Within r2SCAN shifted to the HSE06 gap, ScGa(BO3)2 (space group R-3) is found to have an onset of direct absorption at 1 per μm of 6.71 eV, a theoretical onset above band gap of 0.20 eV, an onset of direct absorption at 10 per μm of 6.90 eV, a direct absorption at 589 nm of 0.00 per μm and an efficiency of an ideal solar cell 0.5 μm thick by direct absorption of 0.0 %.

Within r2SCAN+U+rVV10 shifted to the HSE06 gap, KNaFe2Br8 (space group P-3) is found to have an onset of direct absorption at 1 per μm of 3.17 eV, a theoretical onset above band gap of 0.07 eV, an onset of direct absorption at 10 per μm of 3.29 eV, a direct absorption at 589 nm of 0.00 per μm and an efficiency of an ideal solar cell 0.5 μm thick by direct absorption of 3.0 %.